Crystal & Symmetry & Theory & Result \\
\hline
Ag5 Ga1 Mg2 & Pbam, #55 & r2SCAN & imaginary part of the dielectric constant due to interband transitions at 0.5 eV 67; imaginary part of the dielectric constant due to interband transitions at 0.75 eV 37; imaginary part of the dielectric constant due to interband transitions at 1 eV 26; imaginary part of the dielectric constant due to interband transitions at 1.25 eV 19; imaginary part of the dielectric constant due to interband transitions at 1.5 eV 16; imaginary part of the dielectric constant due to interband transitions at 2 eV 14 \\
In7 Ni5 Sc1 & Imm2, #44 & r2SCAN & imaginary part of the dielectric constant due to interband transitions at 3 eV 16; imaginary part of the dielectric constant due to interband transitions at 5 eV 10 \\
Ho5Au2Sb & I4/mcm & r2SCAN & imaginary part of the dielectric constant due to interband transitions at 0.5 eV 53; imaginary part of the dielectric constant due to interband transitions at 0.75 eV 42; imaginary part of the dielectric constant due to interband transitions at 1 eV 38; imaginary part of the dielectric constant due to interband transitions at 1.25 eV 30; imaginary part of the dielectric constant due to interband transitions at 1.5 eV 20; imaginary part of the dielectric constant due to interband transitions at 2 eV 13 \\
Ni4 Rh4 Zn1 & I4/mmm, #139 & r2SCAN & imaginary part of the dielectric constant due to interband transitions at 3 eV 15; imaginary part of the dielectric constant due to interband transitions at 5 eV 5.9 \\
Ni1 Sn1 Te1 & Pmn2$_1$, #31 & r2SCAN & imaginary part of the dielectric constant due to interband transitions at 3 eV 19; imaginary part of the dielectric constant due to interband transitions at 5 eV 7.6 \\
CoPtSi4 & P4/mmm & r2SCAN & imaginary part of the dielectric constant due to interband transitions at 3 eV 10; imaginary part of the dielectric constant due to interband transitions at 5 eV 12 \\
Al2 Pd3 & P6$_3$/mmc, #194 & r2SCAN & imaginary part of the dielectric constant due to interband transitions at 0.5 eV 124; imaginary part of the dielectric constant due to interband transitions at 0.75 eV 51; imaginary part of the dielectric constant due to interband transitions at 1 eV 37; imaginary part of the dielectric constant due to interband transitions at 1.25 eV 31; imaginary part of the dielectric constant due to interband transitions at 1.5 eV 29; imaginary part of the dielectric constant due to interband transitions at 2 eV 21 \\
Ta4CP2 & P-62m & r2SCAN & imaginary part of the dielectric constant due to interband transitions at 0.5 eV 89; imaginary part of the dielectric constant due to interband transitions at 0.75 eV 60; imaginary part of the dielectric constant due to interband transitions at 1 eV 37; imaginary part of the dielectric constant due to interband transitions at 1.25 eV 27; imaginary part of the dielectric constant due to interband transitions at 1.5 eV 24; imaginary part of the dielectric constant due to interband transitions at 2 eV 22 \\
Cu1 Sm1 Sn1 & P6$_3$mc, #186 & r2SCAN & imaginary part of the dielectric constant due to interband transitions at 0.5 eV 0.97; imaginary part of the dielectric constant due to interband transitions at 0.75 eV 10; imaginary part of the dielectric constant due to interband transitions at 1 eV 21; imaginary part of the dielectric constant due to interband transitions at 1.25 eV 19; imaginary part of the dielectric constant due to interband transitions at 1.5 eV 18; imaginary part of the dielectric constant due to interband transitions at 2 eV 30 \\
Nb2 Pd2 Pt1 & Immm, #71 & r2SCAN & imaginary part of the dielectric constant due to interband transitions at 0.5 eV 41; imaginary part of the dielectric constant due to interband transitions at 0.75 eV 45; imaginary part of the dielectric constant due to interband transitions at 1 eV 44; imaginary part of the dielectric constant due to interband transitions at 1.25 eV 34; imaginary part of the dielectric constant due to interband transitions at 1.5 eV 26; imaginary part of the dielectric constant due to interband transitions at 2 eV 21 \\
Ca6 N1 Pb2 & Fm$\bar{3}$m, #225 & r2SCAN & imaginary part of the dielectric constant due to interband transitions at 3 eV 12; imaginary part of the dielectric constant due to interband transitions at 5 eV 4.5 \\
Al4 Au1 La1 & Cmcm, #63 & r2SCAN & imaginary part of the dielectric constant due to interband transitions at 3 eV 16; imaginary part of the dielectric constant due to interband transitions at 5 eV 7.0 \\